Computed values

| Compound | Symmetry | Method | Shear modulus [GPa] | Young's modulus [GPa] |
|---|---|---|---|---|
| TaCo3Ru4 | Im-3m | r²SCAN | 101 | 264 |
| Mn4Rh2Cu2N | I4/mmm | r²SCAN | 74 | 192 |
| Co$_2$PdY$_2$ | I4/mmm, #139 | r²SCAN | 24 | 66 |
| InPbTe$_6$Tl$_8$ | I4/m, #87 | r2SCAN+rVV10 | 16.3 | 42 |